Calculated properties

Calculations on the (010) surface of Sn2STe (Cm) (8.5 Å film) with DFT-PBEsol yield a conduction band minimum below the vacuum level of 3.89 eV.
Calculations on a neutral Si interstitial in GeSi3 (Amm2) (under +0.75% of biaxial strain in the (11-20) plane, 32-atom cell) with DFT-PBEsol yield a greatest distance moved by any host atom of 2.259 Å.
With DFT-PBEsol, we obtain for the (311) surface of fluorite-type CoSi2 (Fm-3m) (8.0 Å film) a density of electronic states g(E) within roughly 0.2 eV on either side of the Fermi level of 0.520 states/eV per atom.
With DFT-PBEsol, we obtain for substitutional In on the Si site (In<sub>Si</sub>) in ZnSiN<sub>2</sub> (P3m1) (ε<sub>biaxial</sub> = -0.75%, strain plane (0001) in the ordered-cell basis, In doping level 11.1%) a cell length a of 3.021 Å, a c-axis lattice parameter of 5.285 Å, a ⟨d<sub>NN</sub>⟩ (dopant site, 4-fold coordination) of 2.139 Å and an atomic volume change ΔΩ/Ω<sub>0</sub> of 1.094 %.
With DFT-PBEsol, we obtain for neutral Ni on the Si site (Ni<sub>Si</sub>) (next to 1 Ni, 3 Pt and 5 Ti) in Ti<sub>2</sub>PtNiSi<sub>2</sub> (Pmn2<sub>1</sub>) (simulation box of 24 atoms) a density of electronic states g(E) within roughly 0.4 eV on either side of the Fermi level of 0.653 states/eV per atom.
With SevenNet-0+D3(BJ) (machine-learned potential), we obtain for ordered Ga<sub>0.5</sub>Al<sub>0.5</sub>As (Cm) a ΔH<sub>f</sub> of -0.38 eV per atom.
Calculations on the ordered Ge<sub>0.75</sub>Si<sub>0.25</sub>(10-10) surface (P6<sub>3</sub>mc) (6.8 Å layer with hydrogen surface passivation) with HSE06@PBE yield a theoretical smallest valence-to-conduction band gap at the same k-point of 1.824 eV.
Calculations on the In<sub>4</sub>AlP<sub>4</sub>As(11-20) surface (R3m) (6.2 Å thick) with DFT-PBE yield an ionization potential of 5.37 eV.